Simulation summary

Within PBEsol, Be/Si co-substituted GaN in the layered hexagonal phase, kept flat, with cation-site fractions of 25% and 25%, respectively (fully relaxed, single Ga24Be12Si12N48 SQS) (remark: not checked against measurements) is found to have an energy above the wurtzite phase of 455.1 meV per formula unit.

Within LDA, rock salt GaN with Mg on 6.25% of the cation sites and W on 2.08% of the cation sites (stress-free, one quasi-random Ga44Mg3WN48 cell) (remark: the same calculation in r2SCAN+rVV10 missed its lab check) is found to have an energy above the wurtzite phase of 740.6 meV per formula unit.

layered hexagonal (held flat) AlN with Mg on 12.5% of the cation sites and Zr on 12.5% of the cation sites, with the dopants confined to every second basal plane (fully relaxed Al36Mg6Zr6N48 supercell) was studied in HSE06 on r²SCAN+rVV10 geometries (remark: not checked against measurements), where its energy above the wurtzite phase equals 145.6 meV per formula unit.

Within HSE06 on r²SCAN+rVV10 geometries, cubic rocksalt (B1) AlN with lithium and hafnium substituting 4.17% and 8.33% of the cations, respectively (fully relaxed, single Al42Hf4Li2N48 SQS) (remark: the same calculation in r2SCAN+rVV10 missed its lab check) is found to have an energy above the wurtzite phase of 228.3 meV per formula unit.

layered hexagonal (held flat) AlN with In on 4.17% of the cation sites and Lu on 4.17% of the cation sites (stress-free, one quasi-random Al44In2Lu2N48 cell) was studied in LDA (remark: not checked against measurements), where its energy above the wurtzite phase equals 195.7 meV per formula unit.

layered hexagonal (held flat) GaN with Cr on 8.33% of the cation sites (stress-free, one quasi-random Ga44Cr4N48 cell) was studied in r²SCAN+rVV10 (remark: not checked against measurements), where its energy above the wurtzite phase equals 404.5 meV per formula unit.

rocksalt-structured Zn0.67Mg0.33O with substitutional In (8.33% of cation sites) and charge-compensating cation vacancies (4.17% of cation sites) (fully relaxed, single Zn26Mg16In4O48 SQS) was studied in PBEsol (remark: the same calculation in r2SCAN+rVV10 missed its lab check), where its energy above the wurtzite phase equals 6.2 meV per formula unit.

Ca/Nb co-substituted GaN in the layered hexagonal phase, kept flat, with cation-site fractions of 25% and 12.5%, respectively (fully relaxed, single Ga30Ca12Nb6N48 SQS) was studied in PBEsol (remark: not checked against measurements), where its energy above the wurtzite phase equals 189.6 meV per formula unit.

Zn/Sn co-substituted GaN in the layered hexagonal phase, kept flat, with cation-site fractions of 12.5% and 12.5%, respectively (fully relaxed, single Ga36Zn6Sn6N48 SQS) was studied in r²SCAN+rVV10 (remark: not checked against measurements), where its energy above the wurtzite phase equals 399.9 meV per formula unit.

Within r²SCAN+rVV10, Zn/Sn co-substituted GaN in the layered hexagonal phase, kept flat, with cation-site fractions of 8.33% and 8.33%, respectively (fully relaxed, single Ga40Zn4Sn4N48 SQS) (remark: not checked against measurements) is found to have an energy above the wurtzite phase of 422.9 meV per formula unit.

sphalerite-type Al0.75Sc0.25N with Ca and Hf occupying 4.17% and 4.17% of the cation sublattice, respectively (fully relaxed, single Al32Sc12Hf2Ca2N48 SQS) was studied in LDA (remark: not checked against measurements), where its energy above the wurtzite phase equals 122.5 meV per formula unit.

sphalerite-type GaN with Zn and Ge occupying 12.5% and 12.5% of the cation sublattice, respectively (fully relaxed, single Ga36Zn6Ge6N48 SQS) was studied in r²SCAN+rVV10 (remark: not checked against measurements), where its energy above the wurtzite phase equals -20.9 meV per formula unit.